First-principles data

Within HSE06 on r2SCAN geometries, a Zn atom (bonded to 3 O; to 4 O without the defect; 2.31 Å from the defect) at an O vacancy holding two H (charge +2; as one H on metal and a hydroxyl; the missing O was bonded to 1 Ga and 3 Zn; nearest metals Ga at 1.7 Å, Zn at 2.1 Å, Zn at 2.3 Å, Zn at 2.9 Å and Ga at 3.4 Å) in amorphous gallium zinc oxide with an atomic Ga:Zn ratio of 1:2 (remark: such values missed their lab check; a learned potential made the glass) is found to have a quadrupole coupling C_Q of ⁶⁷Zn of 47.6 MHz.
Within HSE06 on r2SCAN geometries, a Zn atom (with a share of the trapped electrons; neighbours O at 1.98, 2.09 and 2.12 Å; nearest metal Zn at 2.55 Å; 1.58 Å from the defect) at an O vacancy (charge 0; the missing O was bonded to 1 In, 1 Ga and 2 Zn; nearest metals Zn at 1.6 Å, Zn at 1.7 Å, In at 2.2 Å, Ga at 2.4 Å and Zn at 2.8 Å) in In-Ga-Zn oxide (amorphous, 1:3:6 metal atomic ratio) (remark: such values missed their lab check; a learned potential made the glass) is found to have a quadrupole coupling C_Q of ⁶⁷Zn of -20.1 MHz and a field-gradient asymmetry η of 0.70.
A Zn atom (with a share of the trapped electrons; neighbours O at 1.99, 1.99 and 2.00 Å; nearest metal Ga at 2.38 Å; 2.64 Å from the defect) at an O vacancy holding one H (charge -1; as H on metal; the missing O was bonded to 1 Ga and 3 Zn; nearest metals Ga at 1.7 Å, Zn at 1.8 Å, Zn at 2.3 Å, Zn at 2.6 Å and Zn at 3.1 Å) in amorphous gallium zinc oxide with an atomic Ga:Zn ratio of 1:5 was studied in r²SCAN (remark: such values missed their lab check; a learned potential made the glass; it may ionize in a larger cell; metals trap two of the electrons, and in HSE06 such forms are almost never as stable as charge +1), where its quadrupole coupling C_Q of ⁶⁷Zn equals -9.7 MHz and its field-gradient asymmetry η equals 0.55.
A Zn atom (bonded to 4 O; 3.77 Å from the defect) at an O vacancy with one H 2.6 Å away (charge +1; as H on metal; the missing O was bonded to 1 In and 3 Zn; the metals nearest to the vacant site are Zn at 2.4 Å, Zn at 2.6 Å, Zn at 2.7 Å, In at 2.9 Å and Zn at 3.1 Å) in amorphous indium zinc oxide with an atomic In:Zn ratio of 1:5 was studied in LAK on r2SCAN geometries (remark: such values missed their lab check; a learned potential made the glass; includes a lasting rearrangement of the glass; the sign means little, as η is near 1), where its quadrupole coupling C_Q of ⁶⁷Zn equals -16.7 MHz.
Within r²SCAN, a Zn atom (bonded to 5 O; to 4 O without the defect; 3.85 Å from the defect) at an O vacancy (charge +2; the missing O was bonded to 1 In and 3 Zn; nearest metals Zn at 1.6 Å, Zn at 2.2 Å, Zn at 2.2 Å, In at 3.2 Å and In at 3.3 Å) in amorphous indium zinc oxide with an atomic In:Zn ratio of 1:2 (remark: such values missed their lab check; a learned potential made the glass; includes a lasting rearrangement of the glass) is found to have a quadrupole coupling C_Q of ⁶⁷Zn of -22.3 MHz and a field-gradient asymmetry η of 0.35.